{"formula": "Ta5W4", "sg": "I4/mmm", "xc": "r²SCAN+rVV10", "mass density [g/cm³]": 17.97, "decomposition energy (negative if stable) [meV per atom]": 7, "cohesive energy per atom [eV per atom]": 8.46, "D(E_F) [per eV per atom]": 0.77}
{"formula": "MgTa3Fe8", "sg": "P3m1", "xc": "DFT (r2SCAN)", "mass density [g/cm³]": 10.45, "decomposition energy (negative if stable) [meV per atom]": 41, "cohesive energy per atom [eV per atom]": 5.26, "D(E_F) [per eV per atom]": 0.70}
{"formula": "Nb6TlSe8", "sg": "P-3", "xc": "DFT (r2SCAN)", "mass density [g/cm³]": 7.41, "decomposition energy (negative if stable) [meV per atom]": 1, "cohesive energy per atom [eV per atom]": 5.04, "D(E_F) [per eV per atom]": 0.23}
{"formula": "ordered chalcopyrite zinc tin phosphide", "xc": "DFT (r2SCAN)", "mass density [g/cm³]": 4.52, "decomposition energy (negative if stable) [meV per atom]": -26, "cohesive energy per atom [eV per atom]": 3.14, "lab value": "density 4.52 g/cm³ (chalcopyrite, 298 K, X-ray)"}
{"formula": "VMgO2", "sg": "R-3m", "xc": "r²SCAN+U", "mass density [g/cm³]": 4.61, "decomposition energy (negative if stable) [meV per atom]": -1}
{"formula": "B3 calcium selenide", "xc": "r²SCAN+rVV10", "mass density [g/cm³]": 2.84, "decomposition energy (negative if stable) [meV per atom]": 349, "cohesive energy per atom [eV per atom]": 4.45, "lab value": "CaSe (Fm-3m): cohesive energy 776 kJ/mol, or 4.02 eV per atom (heats of formation); CaSe (cubic, Fm-3m): density 3.8 g/cm³ (298 K)"}
{"formula": "CdAlSbSe", "sg": "R3m", "xc": "DFT (r2SCAN)", "mass density [g/cm³]": 4.88, "decomposition energy (negative if stable) [meV per atom]": -26, "cohesive energy per atom [eV per atom]": 2.98}
{"formula": "CaB2C6", "sg": "Amm2", "xc": "r²SCAN+rVV10", "mass density [g/cm³]": 2.17, "cohesive energy per atom [eV per atom]": 6.98}
{"formula": "Ta2Hf2C3", "sg": "R-3m", "xc": "DFT (r2SCAN)", "mass density [g/cm³]": 13.73, "decomposition energy (negative if stable) [meV per atom]": 3, "cohesive energy per atom [eV per atom]": 8.27, "D(E_F) [per eV per atom]": 0.22}
{"formula": "Nb4H3Se2S6", "sg": "P-6m2", "xc": "r²SCAN+rVV10", "mass density [g/cm³]": 4.83, "decomposition energy (negative if stable) [meV per atom]": 6, "cohesive energy per atom [eV per atom]": 4.86, "D(E_F) [per eV per atom]": 0.15}
{"formula": "vanadium monotelluride", "sg": "P4/nmm", "xc": "r²SCAN+rVV10", "mass density [g/cm³]": 5.83, "decomposition energy (negative if stable) [meV per atom]": 307, "cohesive energy per atom [eV per atom]": 4.05}
{"formula": "Bi4Pt3Ce3", "sg": "I-43d", "xc": "DFT (r2SCAN)", "mass density [g/cm³]": 11.88, "decomposition energy (negative if stable) [meV per atom]": 32, "cohesive energy per atom [eV per atom]": 4.78, "D(E_F) [per eV per atom]": 0.96}
{"formula": "YScO4", "sg": "Cm", "xc": "DFT (r2SCAN)", "mass density [g/cm³]": 4.67, "decomposition energy (negative if stable) [meV per atom]": 77, "cohesive energy per atom [eV per atom]": 6.39}
{"formula": "Mo6Fe7", "sg": "R-3m", "xc": "DFT (r2SCAN)", "mass density [g/cm³]": 9.29, "decomposition energy (negative if stable) [meV per atom]": 129, "cohesive energy per atom [eV per atom]": 4.98, "D(E_F) [per eV per atom]": 0.95}
{"formula": "BaSn3S4", "sg": "P21/c", "xc": "r²SCAN+rVV10", "mass density [g/cm³]": 4.89, "decomposition energy (negative if stable) [meV per atom]": 27, "cohesive energy per atom [eV per atom]": 4.12}
{"formula": "LiTaSiO5", "sg": "P21/c", "xc": "DFT (r2SCAN)", "mass density [g/cm³]": 5.15, "decomposition energy (negative if stable) [meV per atom]": -12, "cohesive energy per atom [eV per atom]": 6.54}
{"formula": "Sn3La7N2", "sg": "Cmmm", "xc": "DFT (r2SCAN)", "mass density [g/cm³]": 6.80, "decomposition energy (negative if stable) [meV per atom]": 38, "cohesive energy per atom [eV per atom]": 4.98, "D(E_F) [per eV per atom]": 0.56}
{"formula": "AlSrGeF", "sg": "P3m1", "xc": "DFT (r2SCAN)", "mass density [g/cm³]": 4.14, "decomposition energy (negative if stable) [meV per atom]": 124, "cohesive energy per atom [eV per atom]": 4.31}
{"formula": "Al2Hf5C3", "sg": "R-3m", "xc": "DFT (r2SCAN)", "mass density [g/cm³]": 10.35, "decomposition energy (negative if stable) [meV per atom]": 10, "cohesive energy per atom [eV per atom]": 7.03, "D(E_F) [per eV per atom]": 0.24}
{"formula": "Li2CdSnTe4", "sg": "I-4", "xc": "DFT (r2SCAN)", "mass density [g/cm³]": 4.70, "decomposition energy (negative if stable) [meV per atom]": -16, "cohesive energy per atom [eV per atom]": 2.75}
{"formula": "cesium hexachlorogermanate", "sg": "Fm-3m", "xc": "rev-vdW-DF2", "mass density [g/cm³]": 3.45, "decomposition energy (negative if stable) [meV per atom]": -66, "lab value": "density 3.45 g/cm³ ((NH4)2PtCl6 type, single crystal)"}
{"formula": "magnesium metaborate", "sg": "C2/c", "xc": "r²SCAN+rVV10", "mass density [g/cm³]": 3.37, "decomposition energy (negative if stable) [meV per atom]": 21, "cohesive energy per atom [eV per atom]": 6.43}
{"formula": "stannite-type silver zinc tin sulfide", "xc": "DFT (r2SCAN)", "mass density [g/cm³]": 4.78, "decomposition energy (negative if stable) [meV per atom]": 19, "lab value": "Ag2ZnSnS4 (pirquitasite, I-4): density 4.822 g/cm³ (calculated from X-ray cell, X-ray diffraction)"}
{"formula": "Tl2Mg7", "sg": "P-31m", "xc": "DFT (r2SCAN)", "mass density [g/cm³]": 4.59, "cohesive energy per atom [eV per atom]": 1.79, "D(E_F) [per eV per atom]": 0.35}
{"formula": "tetragonal Rh2CuO4", "xc": "DFT (r2SCAN)", "mass density [g/cm³]": 7.27, "decomposition energy (negative if stable) [meV per atom]": 19, "cohesive energy per atom [eV per atom]": 4.59, "D(E_F) [per eV per atom]": 0.33}
{"formula": "Mg2SrO3", "sg": "Immm", "xc": "DFT (r2SCAN)", "mass density [g/cm³]": 4.18, "decomposition energy (negative if stable) [meV per atom]": 70, "cohesive energy per atom [eV per atom]": 5.19}
{"formula": "NiNaIO6", "sg": "P312", "xc": "r²SCAN+U+rVV10", "mass density [g/cm³]": 4.73, "decomposition energy (negative if stable) [meV per atom]": 22}
{"formula": "chlorogermane", "sg": "Cmc21", "xc": "optB86b-vdW", "mass density [g/cm³]": 2.31, "decomposition energy (negative if stable) [meV per atom]": 86}
{"formula": "MoSc2", "sg": "I4/mmm", "xc": "DFT (PBEsol)", "mass density [g/cm³]": 5.12, "decomposition energy (negative if stable) [meV per atom]": 164, "D(E_F) [per eV per atom]": 1.36}
{"formula": "Sr3Li4Si2N6", "sg": "C2/m", "xc": "DFT (r2SCAN)", "mass density [g/cm³]": 3.91, "decomposition energy (negative if stable) [meV per atom]": -17, "cohesive energy per atom [eV per atom]": 4.39}
{"formula": "Ta2Mo", "sg": "I4/mmm", "xc": "revTPSS", "mass density [g/cm³]": 15.09, "D(E_F) [per eV per atom]": 0.93}
{"formula": "Zn3Pt", "sg": "I4/mmm", "xc": "DFT (r2SCAN)", "mass density [g/cm³]": 11.64, "decomposition energy (negative if stable) [meV per atom]": -13, "cohesive energy per atom [eV per atom]": 2.95, "D(E_F) [per eV per atom]": 0.21}